A substitutional Cu impurity in cubic diamond (carbon) (ground-state structure at each charge state q) was studied in r2SCAN meta-GGA, where its diagonal component of the isotropic elastic dipole tensor, P11 = P22 = P33 (charge state 0, positive for lattice expansion) equals 25.4 eV.
Within HSE06 hybrid DFT, an Al–O defect pair (Al_Ga–O_i) in β-gallium oxide (C2/m) (ground-state structure at each charge state q) (remark: not checked against measurements) is found to have an E(+/0) - E_VBM of 1.47 eV, a dε(+1/0)/dP, referenced to the VBM of -7 meV/GPa and a d(EC − ET)/dp, +1/0 level of 53 meV/GPa.
Within RPBE + dilute-defect thermodynamics with r2SCAN vibrations, Mo on the Al site in rhombohedral MoAl5 (R-3c) (special position of multiplicity 18 with point symmetry .2) (remark: not checked against measurements) is found to have a log10 of the equilibrium defect concentration per lattice site at 400 °C in the stoichiometric crystal of -14.7, a lg cd at thermal equilibrium, 400 °C, +0.2 at.% Al off stoichiometry, cd per lattice site of -18.2 and a lg cd at thermal equilibrium, 400 °C, +0.2 at.% Mo off stoichiometry, cd per lattice site of -2.9.
The reaction Ru(tmm)(CO)3 → Ru(tmm)(CO)2* + CO (Ru(tmm)(CO)3 = tricarbonyl(trimethylenemethane)ruthenium) at a full inhibitor layer of ethanol (bound by EtOH + OH* → C2H5O* + H2O; 4.1 per nm²), less one molecule per cell, on a-TiO2 with an OH site density of 4.1 sites/nm² (1.46 nm² supercell, gas pressure 10 Pa) was studied in transition-state theory on optB88-vdW//r2SCAN+rVV10 (remark: not checked against measurements; an unconfirmed saddle; one patch of a glass that a learned potential made; with estimated vibrations), where its log10 of the net turnover frequency in s⁻¹ at 150 °C, neglecting competing reactions equals -11.2, its log10 of the net turnover frequency in s⁻¹ at 250 °C, neglecting competing reactions equals -9.2 and its log10 of the net turnover frequency in s⁻¹ at 350 °C, neglecting competing reactions equals -7.9.
gaseous RuF(CO) (name: carbonylfluororuthenium) was studied in B2GP-PLYP-D3(BJ)//ωB97X-D3(BJ) (remark: not checked against measurements; not a one-electron transition, so may not be a spectrum's first strong band), where its vertical IE equals 9.68 eV.
Within r2SCAN+rVV10, one CO2 molecule in a-SiCN:H with 39 at.% H (modeled as Si36N22C28H54) (static structure, most stable location in one simulation box, center-to-nearest-atom distance in undisturbed glass: 2.13 Å, shortest contact: C···H 2.25 Å) (remark: the glass is a bond-switching model; for the intact gas, which may also react with the glass) is found to have a 7th highest harmonic frequency of the guest (host atoms fixed) of 100 1/cm, a 8th highest harmonic frequency of the guest (host atoms fixed) of 70 1/cm and a 9th highest harmonic frequency of the guest (host atoms fixed) of 60 1/cm.
Within HSE06-D3(BJ) on r2SCAN+rVV10 geometries, one Ar atom on free-standing monolayer h-BN with a divacancy (remark: r2SCAN+rVV10 missed its lab check on the few such cases measured) is found to have a physisorption binding energy Eb (negative for a bound state) of -0.094 eV.
Within r2SCAN+rVV10, one Y atom on a substrate-free 1T-PtSe2 single layer with an isolated Se vacancy in the upper atomic plane of Se (remark: not checked against measurements; from below, a trap on the path costs more to leave; leaving the opening costs more) is found to have an Eb(top→bottom) through the sheet, referenced to the landing site of 1.72 eV and a through-sheet diffusion barrier from below, starting at the landing site of 0.33 eV.
A H–N defect pair (H_i–N_i) in monoclinic hafnium oxide (total magnetization (μB): 0 for q = 0, 1 for q = -1) was studied in r2SCAN + one-dimensional multiphonon theory with HSE06 coupling (remark: one charge is never the lowest (negative U); from an extrapolated curve; other routes probably dominate; such values missed their lab check badly, and real capture can be far faster), where its electron capture cross section by direct multiphonon emission at 300 K for the defect in charge state 0 equals 1.2e-21 cm².
Within B2GP-PLYP-D3(BJ)//ωB97X-D3(BJ), dissociative ionization of gas-phase SnCl3(OH) by electron impact to give SnCl2(OH)⁺ + Cl + 2e⁻ (remark: not checked against measurements) is found to have an Eth (thermochemical, 0 K) of 12.02 eV.
Within ωB97M-V//r2SCAN+rVV10, NF3 on a Ge(100)-(2×1) slab whose dimer atoms each carry one H (coverage 0.78 per nm², reacted: split into NF2 (on Ge) and F (on Ge), 1 F-N bond opened) (remark: not checked against measurements; other products may be lower) is found to have a reactive adsorption energy from the gas (negative if exothermic) of -2.25 eV.
the gas-phase proton-transfer reaction InF3 + CH3OH → In(CH3O)F2 + HF was studied in PBE0-D3(BJ)//ωB97X-D3(BJ), where its enthalpy change of the reaction at 298 K equals 22.3 kJ mol⁻¹.
An O atom (neighbours Ga at 1.83 Å (which has 4 O), Ga at 1.84 Å (4 O), In at 2.32 Å (5 O); 2.65 Å from the defect) at interstitial H (charge -1; as H on metal; nearest metals Zn at 1.7 Å, In at 1.9 Å, Zn at 3.2 Å, Ga at 3.3 Å and Ga at 3.3 Å) in amorphous indium gallium zinc oxide with an atomic ratio of In:Ga:Zn = 1:1:2 was studied in HSE06 ΔSCF on r2SCAN geometries (remark: not checked against measurements; a learned potential made the glass; usually not the lowest form at this charge; without the cell's charged background, about 0.2 eV higher per unit of positive charge), where its oxygen 1s core-level binding energy minus its mean value in the film without defects equals 0.19 eV.
A Zn atom (neighbours O at 1.90, 1.95, 2.03 and 2.30 Å; H at 1.76 Å; nearest metal Ga at 2.90 Å; 1.76 Å from the defect) at interstitial H (charge 0; as H on metal; nearest metals Zn at 1.8 Å, In at 2.7 Å, In at 3.0 Å, Zn at 3.4 Å and Zn at 3.5 Å) in amorphous InGaZnO4 of low density (5.24 g/cm³) was studied in r2SCAN meta-GGA (remark: a learned potential made the glass; this form is never the stable one in HSE06), where its atomic s spin population ρs in the PAW sphere equals -0.007 electrons, its p-orbital spin population in the atom's PAW sphere equals 0.030 electrons and its atomic d spin population ρd within the PAW radius equals 0.070 electrons.
the gas-phase dissociative electron attachment e⁻ + TeHI → TeI + H⁻ was studied in CCSD(T)//ωB97X-D3(BJ) (remark: not checked against measurements), where its Eth (thermochemical, 0 K) equals 1.79 eV.
the gas-phase dissociative electron attachment e⁻ + SiH3(hfac) → SiH3 + hfac⁻ (hfac: hexafluoroacetylacetonato) was studied in B2GP-PLYP-D3(BJ)//ωB97X-D3(BJ) (remark: not checked against measurements), where its Eth (thermochemical, 0 K) equals 0.11 eV.
Within ωB97M-V without VV10//ωB97X-D3(BJ), gaseous AlMe2(OSiH3) (name: dimethyl(siloxo)aluminium) (remark: not checked against measurements) is found to have a mean static electronic polarisability of 11.9 Å3.
HfO2:Ca (Pca2₁, 3.12% cation-site substitution, 1.56% of O sites vacant for charge balance) ((001) thin film, in-plane biaxial strain +1%, one Hf31CaO63 quasirandom supercell, homogeneous ferroelectric switching along the polar/spacer layer-exchange path) was studied in DFT-LDA (remark: not checked against measurements), where its ferroelectric switching barrier equals 38.8 meV per formula unit, its energy of the switched state referenced to the as-built state, dopants staying on the same sites equals 16.8 meV per formula unit and its half of the polarisation reversal 2P_s along the c-axis equals 50.2 μC/cm².
Within RPBE, a vacant Ni site on the Al/Ni-terminated (211) facet of NiAl (structure type CsCl) (surface reconstruction not considered) (remark: not checked against measurements) is found to have an effective formation energy at 300 °C relative to the stoichiometric bulk crystal of 0.30 eV.
Within GGA-PBEsol, an individual Ag atom on the (100) surface of Pd is found to have a d_min(adatom–Pd) at the lowest-energy adsorption site of 2.70 Å, an adatom z coordinate at its ground-state site, with the clean surface's topmost atom at z = 0 of 1.83 Å, a Bader partial charge at the energetically preferred site of 0.13 e and an abs(ms) of the adatom from Hirshfeld partitioning, lowest-energy adsorption site of 0.00 μB.
Within rev-vdW-DF2, Ni(tmeda)Cl2 adsorbed on Ni(111) (tmeda: tetramethylethylenediamine) (remark: some starts fell apart, so it may be short-lived) is found to have a change in zero-point energy upon adsorption of -0.04 eV, a q_Bader(ads) of -0.22 e, a work-function difference between the surface with and without the adsorbate, one adsorbate per 1.32 nm² of -1.85 eV and a harmonic ν_max of the adsorbate of 3054 1/cm.
Within RPBE, H on an interstitial site at the 1/2⟨111⟩ dislocation of screw character in cubic iron (Fe) (Im-3m) (b = 1/2⟨111⟩, ξ ∥ ⟨111⟩, defect repeated periodically every 7.4 Å along the line) is found to have a nearest-neighbor distance of H in the bulk of 1.67 Å and a Löwdin atomic charge on H (bulk) of -0.26 e.
Within r2SCAN meta-GGA, cleavage through a sheet of Cu on Ru sites in the (0001) plane of Ru (P63/mmc) (3.95 Cu per nm² or 1 per 4 primitive cells of the plane, neutral cell, cut between atomic planes 2.13 Å apart, with Cu on the relaxed surface after cleaving) is found to have an E_vac − EF (of the face with Cu) of 4.88 eV.
Within r2SCAN meta-GGA, the N dopant at the O site of amorphous In-Ga-O with cation ratio In:Ga = 1:5 (charge -1, as a nitride ion, with N bonded to Ga at 1.82 Å, Ga at 1.83 Å, In at 2.07 Å) (remark: a learned potential made the glass) is found to have a maximum harmonic wavenumber ν̃_max of the defect atoms, host held fixed of 779 1/cm and a Bader effective charge of that N of -1.55 e.